| crystal | symmetry | system | method | remark | result | expt. |
|---|---|---|---|---|---|---|
| wolframite-type ScTaO4 | No. 13 | Br_O center (next to 2 Sc and 1 Ta), on 1 of 16 sublattice sites | CAM-B3LYP | doubtful | computed largest spacing between adjacent energy levels near the Fermi level 4.747 eV | - |
| In2Si2P3Br3 | - | sheet | PBEsol+D3(BJ) | - | computed largest spacing between adjacent energy levels near the Fermi level 1.707 eV; computed energy gap between occupied and unoccupied states 1.707 eV | - |
| AgCdGaTe3 | No. 8 | Pb_Ag center, on 1 of 6 sublattice sites | r2SCAN meta-GGA | - | computed largest spacing between adjacent energy levels near the Fermi level 0.418 eV; computed energy gap between occupied and unoccupied states 0.000 eV | - |
| KH3Cu2S2O10 | No. 12 | - | HSE06 hybrid DFT | doubtful | computed largest spacing between adjacent energy levels near the Fermi level 3.861 eV | - |
| ZrSiO4 | No. 141 | Be_Si center, x_Be = 12.5% | HSE06 hybrid DFT | - | computed largest spacing between adjacent energy levels near the Fermi level 4.736 eV; computed energy gap between occupied and unoccupied states 0.000 eV; total magnetic moment per cell 2 μ_B; maximum local spin moment 0.382 μ_B | undoped ZrSiO4 (body-centred tetragonal, I41/amd): band gap 6.5 eV (approximate experimental value) |
| MgCdGe2P4 | I-4 | - | HSE06 hybrid DFT | - | computed largest spacing between adjacent energy levels near the Fermi level 2.175 eV; computed energy gap between occupied and unoccupied states 2.175 eV | - |
| ordered Cd0.25Hg0.25Zn0.5S | No. 111 | Au_Zn center, on 1 of 8 sublattice sites | HSE06 hybrid DFT | - | computed largest spacing between adjacent energy levels near the Fermi level 1.312 eV; computed energy gap between occupied and unoccupied states 0.000 eV | - |
| TlCdAsBr6 | No. 149 | neutral Tl_Br center, calculated in a cell of 27 atoms | MS-B86bl | doubtful | computed largest spacing between adjacent energy levels near the Fermi level 1.302 eV | - |